First-principles data

MnVNP (space group Cc), +1.6% biaxial strain in the (001) plane by DFT (LDA) (remark: doubtful: the average over energy may be far from the value at the Fermi level itself, and can even change the other way) => average DOS within approximately ±0.4 eV of the Fermi level 0.779 states/eV per atom
Ni3Au4 (space group Cm), spins ferromagnetic by DFT (LDA) => average DOS within approximately ±0.4 eV of the Fermi level 1.195 states/eV per atom, spin polarisation in the vicinity of the Fermi level -31.77 %, max. atomic spin moment ms 0.435 Bohr magnetons